Task: estimate the r2SCAN meta-GGA result for Y4GeSi3 [Pmm2].
Answer: perceptual lightness L* 70, redness (a*) 2, colour coordinate b* -4 and CIELAB chroma C* 4

Task: estimate the r2SCAN meta-GGA result for trigonal sodium silver copper selenide NaAgCu2Se2 [P-3m1].
Answer: perceptual lightness L* 60, redness (a*) 1, colour coordinate b* -7 and CIELAB chroma C* 7

Q: What does r2SCAN+rVV10 give for rhombohedral In4MgGeSe8 [R3m]?
A: The perceptual lightness L* is 62, the redness (a*) is -1, the colour coordinate b* is 2 and the CIELAB chroma C* is 2.

Task: estimate the r2SCAN meta-GGA result for LaScPt2Zn2 [P-3m1].
Answer: perceptual lightness L* 77, redness (a*) 6, colour coordinate b* 10 and CIELAB chroma C* 11

Q: What does r2SCAN meta-GGA give for orthorhombic intermetallic Y6CuAl5 [Cmmm]?
A: The perceptual lightness L* is 81, the redness (a*) is 0.00, the colour coordinate b* is 3 and the CIELAB chroma C* is 3.

Task: estimate the r2SCAN meta-GGA result for fcc neodymium.
Answer: perceptual lightness L* 82, redness (a*) 1, colour coordinate b* 2 and CIELAB chroma C* 2

Q: What does r2SCAN meta-GGA give for monoclinic intermetallic Cs2NaAu2 [C2/c]?
A: The perceptual lightness L* is 55, the redness (a*) is 9, the colour coordinate b* is 0.00 and the CIELAB chroma C* is 9.

Q: What does r2SCAN meta-GGA give for monoclinic intermetallic Ti2Ta2Mo [C2/m]?
A: The perceptual lightness L* is 78, the redness (a*) is 2, the colour coordinate b* is 2 and the CIELAB chroma C* is 3.

Q: What does r2SCAN+rVV10 give for rhombohedral La2GeS [R-3m]?
A: The perceptual lightness L* is 62, the redness (a*) is 5, the colour coordinate b* is -3 and the CIELAB chroma C* is 5.

Task: estimate the r2SCAN meta-GGA result for PrMgSi2 [I41/amd].
Answer: perceptual lightness L* 77, redness (a*) -1, colour coordinate b* 1 and CIELAB chroma C* 1

Q: What does r2SCAN meta-GGA give for BaRhIn3 [Cmmm]?
A: The perceptual lightness L* is 75, the redness (a*) is 3, the colour coordinate b* is 2 and the CIELAB chroma C* is 3.

Q: What does r2SCAN meta-GGA give for tetragonal intermetallic Li4Mg2HgGa [P-4m2]?
A: The perceptual lightness L* is 66, the redness (a*) is 18, the colour coordinate b* is -27 and the CIELAB chroma C* is 33.

Q: What does r2SCAN meta-GGA give for trigonal intermetallic LaYPt2Ga2 [P-3m1]?
A: The perceptual lightness L* is 73, the redness (a*) is 6, the colour coordinate b* is 9 and the CIELAB chroma C* is 11.

Task: estimate the r2SCAN meta-GGA result for monoclinic intermetallic Mg3In4Sn [C2/m].
Answer: perceptual lightness L* 94, redness (a*) 0.00, colour coordinate b* 0.00 and CIELAB chroma C* 0.00

Q: What does r2SCAN meta-GGA give for monoclinic scandium nickel phosphide ScNi3P2 [C2/m]?
A: The perceptual lightness L* is 75, the redness (a*) is 0.00, the colour coordinate b* is 3 and the CIELAB chroma C* is 3.

Q: What does r2SCAN meta-GGA give for Sr6Zn5Ga [Cmmm]?
A: The perceptual lightness L* is 83, the redness (a*) is 0.00, the colour coordinate b* is 0.00 and the CIELAB chroma C* is 0.00.